| Compound | Symmetry | Case | Method | Remark | Result |
|---|---|---|---|---|---|
| normal spinel Mg₂O₄Ti | - | Cl-on-O substitution | r2SCAN with HSE06 band edges | further charges may be stable | unpaired electrons (charge +1) 0.00; unpaired electrons (charge 0) 1 |
| wurtzite CSi | - | Ti-on-Si substitution | r2SCAN with HSE06 band edges | - | unpaired electrons (charge 0) 0.00; unpaired electrons (charge -1) 1 |
| A-type Dy₂O₃ | - | C-on-O substitution, 1a site at (0, 0, 0) | r2SCAN with HSE06 band edges | further charges may be stable | unpaired electrons (charge +4) 0.00; unpaired electrons (charge +3) 1; unpaired electrons (charge 0) 2; unpaired electrons (charge -1) 1; unpaired electrons (charge -2) 0.00 |
| ordered Hf₀.₅Ti₀.₅O₂ | P1̄ | Al-on-Hf substitution | r2SCAN with HSE06 band edges | - | unpaired electrons (charge +3) 0.00; unpaired electrons (charge +2) 1; unpaired electrons (charge +1) 0.00; unpaired electrons (charge -1) 0.00 |
| Li2Ba2SbAs | P-6m2 | Fe on Li's site, site 1d at 1/3 2/3 0.5 | r2SCAN+rVV10 with HSE06 band edges | - | unpaired electrons (charge +1) 4; unpaired electrons (charge 0) 3 |
| SiS2 | P21/c | Ti on Si's site | r2SCAN+rVV10 with HSE06 band edges | - | unpaired electrons (charge +1) 1; unpaired electrons (charge 0) 0.00; unpaired electrons (charge -1) 1 |
| HfLi₂O₃ | C2/c | Nb-on-Hf substitution | r2SCAN with HSE06 band edges | - | unpaired electrons (charge +1) 0.00; unpaired electrons (charge 0) 1; unpaired electrons (charge -1) 2; unpaired electrons (charge -2) 3 |
| orthorhombic LaO₄Ta | - | N-on-O substitution, 4a site at (0, 0.47, 0.39) | r2SCAN with HSE06 band edges | The perfect crystal gains by a distortion that a defect or a carrier set off in another calculation, so it is probably unstable at 0 K, and these numbers are for the undistorted form | unpaired electrons (charge +3) 0.00; unpaired electrons (charge +2) 1; unpaired electrons (charge +1) 0.00; unpaired electrons (charge -1) 0.00 |
| CaMgO₆Si₂ | C2/c | Ca-on-Mg antisite defect | r2SCAN with HSE06 band edges | - | unpaired electrons (charge +1) 1; unpaired electrons (charge 0) 0.00 |
| Ba₂Cd₂Cu₂S₅ | C2/m | Ba vacancy defect | r2SCAN with HSE06 band edges | further charges may be stable | unpaired electrons (charge -1) 1; unpaired electrons (charge -2) 0.00 |
| AlBaFO₄Sr₂ | I4/mcm | Al vacancy defect | r2SCAN with HSE06 band edges | - | unpaired electrons (charge +3) 2; unpaired electrons (charge +2) 1; unpaired electrons (charge +1) 0.00; unpaired electrons (charge 0) 1; unpaired electrons (charge -1) 2; unpaired electrons (charge -2) 1 |
| BaNiO₂ | Cmcm | Ni interstitial | r2SCAN with HSE06 band edges | - | unpaired electrons (charge +1) 1; unpaired electrons (charge 0) 4; unpaired electrons (charge -3) 5 |
| CdZnTe2 | Cm | Te on Cd's site, site 2a at 0.24 0 0.74 | r2SCAN+rVV10 with HSE06 band edges | further charges may be stable | unpaired electrons (charge +2) 0.00; unpaired electrons (charge +1) 1; unpaired electrons (charge 0) 0.00; unpaired electrons (charge -2) 0.00 |
| Mg2GeO4 | Pnma | Ge vacancy | r2SCAN with HSE06 band edges | further charges may be stable | unpaired electrons (charge +2) 0.00; unpaired electrons (charge +1) 1; unpaired electrons (charge 0) 2; unpaired electrons (charge -2) 2; unpaired electrons (charge -3) 1; unpaired electrons (charge -4) 0.00 |
| CoO₆Sr₂Ta | Fm3̄m | Sr-on-Ta antisite defect | r2SCAN with HSE06 band edges | further charges may be stable | unpaired electrons (charge 0) 1; unpaired electrons (charge -1) 2; unpaired electrons (charge -2) 1; unpaired electrons (charge -3) 0.00 |
| Cd₂Se₃Zn | Imm2 | Se-on-Cd antisite defect | r2SCAN+rVV10 with HSE06 band edges | - | unpaired electrons (charge +2) 0.00; unpaired electrons (charge +1) 1; unpaired electrons (charge 0) 0.00; unpaired electrons (charge -2) 0.00 |